DFT results

| Compound | Space group | System | Method | Remark | Surface energy [J/m²] |
|---|---|---|---|---|---|
| Ag₇Cu₂ | P-1 | (010)-oriented surface, film 9.6 angstroms in thickness | HSE06 hybrid DFT | doubtful: it includes the strain energy of another functional's geometry | 1.01 |
| La₄PdNi | P4/mcc | (101)-oriented surface, film 7.1 angstroms in thickness | WC | doubtful: it includes the strain energy of another functional's geometry | 1.05 |
| Fe₆Ga₂Al | C2/m | (100)-oriented surface, film 7.9 angstroms in thickness | HSE06 hybrid DFT | doubtful: it includes the strain energy of another functional's geometry | 1.59 |
| La₃Cu | Imm2 | (100)-oriented surface, film 3.6 angstroms in thickness | r²SCAN+SOC | doubtful: it includes the strain energy of another functional's geometry | 0.94 |
| VSiSb | P4/nmm | (100) surface, 8.8 Å film | r²SCAN+rVV10 | - | 1.76 |
| Pd2Te3 | R-3m | (11-20) surface, 8.2 Å film | DFT (PBEsol) | - | 0.73 |
| ordered Cd₀.₂Hg₀.₈Te | Imm2 | (100)-oriented surface, film 6.9 angstroms in thickness | r2SCAN meta-GGA | doubtful: the cells may differ in a second way, such as a distortion that only some of them made, so their differences needn't come from the stated change | 0.19 |
| ordered Ba₁.₅Sr₁.₅Mg | Immm | (010)-oriented surface, film 8.9 angstroms in thickness | DFT (PBEsol) | - | 0.42 |
| YPdAs2 | P4/nmm | (100) surface, 12.0 Å film | HSE12s | doubtful: it includes the strain energy of another functional's geometry | 1.00 |
| Cd5SSe2Te2 | Cm | (010) surface, 6.6 Å film | HISS | doubtful: it includes the strain energy of another functional's geometry | 0.34 |
| PdFeOTe | P4/nmm | (100) surface, 5.8 Å film | HSE06 hybrid DFT | doubtful: it includes the strain energy of another functional's geometry | 0.54 |
| TaMoN₂ | P-3m1 | (11-20)-oriented surface, film 8.6 angstroms in thickness | mBEEF | doubtful: it includes the strain energy of another functional's geometry | 2.31 |
| LaTi₂Rh₂ | I4/mmm | (100)-oriented surface, film 8.5 angstroms in thickness | r2SCAN meta-GGA | - | 1.70 |
| HfAu₅ | C2/m | (010)-oriented surface, film 7.9 angstroms in thickness | PET-OMAD-S (machine-learned potential) | - | 1.57 |
| Ir | P6₃/mmc | (0001)-oriented surface, film 11.1 angstroms in thickness | MEAM (force field) | - | 2.82 |
| Ti₃Ru₂Sn₃ | P-62m | (10-10)-oriented surface, film 6.3 angstroms in thickness | r2SCAN meta-GGA | - | 1.77 |
| La₈Al₂Ge | C2/m | (100)-oriented surface, film 8.8 angstroms in thickness | r²SCAN+SOC | doubtful: it includes the strain energy of another functional's geometry | 0.96 |
| CoPt4Ni | P4/mmm | (101) surface, 10.5 Å film | r2SCAN meta-GGA | - | 2.04 |
| Ag₂CuSbTe₄ | I-42m | (100)-oriented surface, film 12.4 angstroms in thickness | HSE06 hybrid DFT | doubtful: it includes the strain energy of another functional's geometry | 0.35 |
| PuGe₃ | Pm-3m | (111)-oriented surface, film 9.7 angstroms in thickness | SevenNet-0 (machine-learned potential) | not the ground state | 0.64 |
| marcasite-type OsTe₂ | - | (010)-oriented surface, film 6.4 angstroms in thickness | N12 | - | 1.02 |
| Pd₄Au₃Al | I4/mmm | (100)-oriented surface, film 8.2 angstroms in thickness | WC | doubtful: it includes the strain energy of another functional's geometry | 1.66 |
| CeGa₂ | P6/mmm | (11-20)-oriented surface, film 4.2 angstroms in thickness | HSE06 hybrid DFT | doubtful: it includes the strain energy of another functional's geometry | 1.19 |
| InGa2N2As | Imm2 | (010) surface, 5.4 Å film | r2SCAN meta-GGA | - | 1.02 |